First-principles data

rev-vdW-DF2 predicts that the band of the symmetric C-H stretch of CH3 bonded to Sn (2 modes per cell) at the reacting site after the step O-SnMe3* + H2O → O-SnMe2(OH)* + CH4 (earlier: SnMe4 binds at O-H and loses Me as CH4) on amorphous InGaZnO₄ slab bearing 6.9 OH per square nanometer of surface (A_cell = 1.2 nm²) (remark: not checked against measurements; one small patch, and a learned potential made the glass; the product may have lower forms) has an out-of-plane IR intensity per cell of 3.3 km/mol.

rev-vdW-DF2 predicts that the band of the O-H stretch of OH bonded to two Hf (2 modes per cell) at the reacting site before the step O-H* + MoO2Cl2 → O-MoO2Cl* + HCl on amorphous HfO₂ slab bearing 6.7 OH per square nanometer of surface (A_cell = 1.2 nm²) (remark: not checked against measurements; one small patch, and a learned potential made the glass) has an out-of-plane IR intensity per cell of 56 km/mol.

DFT-PBEsol predicts that the band of the symmetric Ge-H stretch of GeH3 bonded to Si (one mode per cell) at the reacting site after the step Ge2H6(g) → GeH3* + GeH3* (at the two atoms of one dimer (bare Si and bare Sn)) on Si(001)-(2×1):H surface (termination intact outside the sites involved) (A_cell = 2.4 nm²) (remark: not checked against measurements; the product may have lower forms) has an out-of-plane IR intensity per cell of 20 km/mol.

DFT-PBEsol predicts that the band of the bend of OH bonded to Hf (2 modes per cell) at the reacting site before the step Hf-O-H* + Hf(NMe2)4 → Hf-O-Hf(NMe2)3* + HNMe2 (earlier: HfCl4 binds at O-H and loses Cl as HCl, then H2O replaces the grafted group's Cl with OH, releasing HCl (three times)) on α-cristobalite SiO2(101) with 4.9 single silanols per nm² (1.6 nm² cell) (remark: not checked against measurements; less sure, as it couples to atoms that were held) has an out-of-plane IR intensity per cell of 3.7 km/mol.

r²SCAN+rVV10 predicts that the band of the bend of OH bonded to two Al (the higher in wavenumber of 2 such; one mode per cell) at the reacting site after the step O-H* + Ru(EtCp)2 → O-Ru(EtCp)* + EtCpH on hydroxylated α-Al2O3(0001), with 15.3 bridging OH per nm² (1.4 nm² cell) (remark: not checked against measurements; the product may have lower forms; less sure, as it couples to atoms that were held) has an out-of-plane IR intensity per cell of 11 km/mol.

r²SCAN+rVV10 gives the band of the rock of CH3 bonded to O (2 modes per cell) at the reacting site before the step OMe* + H* → MeOH (earlier: MeOH dissociates at a bond to H) on bare iridium (111) substrate (A_cell = 1.0 nm²) (remark: not checked against measurements) an out-of-plane IR intensity per cell of 7.5 km/mol.

r²SCAN+rVV10 gives the band of the C-H stretch of CH bonded to two C and Pt (4 modes per cell) at the reacting site after the step Pt(MeCp)Me3 → C9H15Pt* + H* (Pt(MeCp)Me3 dissociates at a C-H bond of the ring's methyl) on (2×2)-O/Ru(0001), 0.25 ML in hcp hollow sites (A_cell = 1.0 nm²) (remark: not checked against measurements; the product may have lower forms) an out-of-plane IR intensity per cell of 0.2 km/mol.